Calculated properties

Crystal, Space group, System, Method, Remark, Surface formation energy [J m⁻²], expt.
(101) Pd3Cu2 surface, "P4/mmm, #123", t_film = 10.8 Å, r2SCAN, -, 1.77, -
(110) Nb5Ir4Pd surface, "P4/mmm, #123", t_film = 6.0 Å, PBEsol, -, 2.81, -
(001) CaSnF6 surface, "Fm-3m, #225", t_film = 12.7 Å, r2SCAN, -, 0.36, -
(110) Sc3Au2Cu surface, "P4/mmm, #123", t_film = 7.0 Å, SevenNet-0 (machine-learned potential), -, 0.88, -
(001) WGe2 surface, "Pnma, #62", t_film = 8.5 Å, PBEsol, -, 2.61, -
(010) Pb3SnSe4 surface, "C2/m, #12", t_film = 6.4 Å, r2SCAN, -, 0.54, -
(001) RbO3 surface, "P2_1/c, #14", t_film = 7.4 Å, HSE06, doubtful: it includes the strain energy of another functional's geometry, 0.00, -
(11-20) Ba2Pt6GaAs surface, "R-3m, #166", t_film = 6.7 Å, r2SCAN, -, 0.95, -
(11-20) Cs2K2HgSb2 surface, "R-3m, #166", t_film = 15.2 Å, HSE06, -, 0.20, -
(100) BaIr2As2 surface, "I4/mmm, #139", t_film = 4.0 Å, optB88-vdW, doubtful: it includes the strain energy of another functional's geometry, 1.17, -
(10-10) FeCo3Pd2 surface, "P-3m1, #164", t_film = 9.1 Å, PBEsol, -, 2.13, -
(110) MoIr2Al surface, "P4/mmm, #123", t_film = 8.0 Å, PET-OMAD-S (machine-learned potential), -, 2.89, -
CaLa2Pt2, P4/mbm, "(101) surface, 14.4 Å film", HSE06, doubtful: it includes the strain energy of another functional's geometry, 0.98, -
(010) Sn6AsTe3S2 surface, "C2/m, #12", t_film = 19.1 Å, vdW-DF-cx, doubtful: it includes the strain energy of another functional's geometry, 0.45, -
(100) ordered RbCl0.8I0.2 surface, "C2/m, #12", t_film = 13.7 Å, r2SCAN, -, 0.25, -
(100) Ga4Al2AsSb5 surface, "C2, #5", t_film = 12.8 Å, r2SCAN, -, 0.61, -
(311) L12 PtCu3 surface, -, t_film = 4.4 Å, MEAM (force field), -, 1.63, -
HfFeP, Pnma, "(100) surface, 15.5 Å film", PBEsol, -, 2.72, -
(11-20) Si4C3Sn surface, "R3m, #160", t_film = 8.3 Å, SOGGA, doubtful: it includes the strain energy of another functional's geometry, 1.43, -
(110) Cs2NaScH6 surface, "Fm-3m, #225", t_film = 9.4 Å, r2SCAN, -, 0.33, -
(001) Rh5CuAl6 surface, "Immm, #71", t_film = 6.4 Å, SevenNet-l3i5 (machine-learned potential), -, 1.53, -
(10-10) ZnTe surface, "P6_3mc, #186", t_film = 11.1 Å, LDA, doubtful: it includes the strain energy of another functional's geometry, 0.45, "ZnTe (F-43m): surface energy = 0.56 J/m² ((110) face, fracture energy, fracture experiments)"
(100) CrB-type VB surface, -, t_film = 7.5 Å, r2SCAN, -, 4.68, -
(0001) VNi3 surface, "P6_3/mmc, #194", t_film = 8.2 Å, HISS, doubtful: it includes the strain energy of another functional's geometry, 2.29, -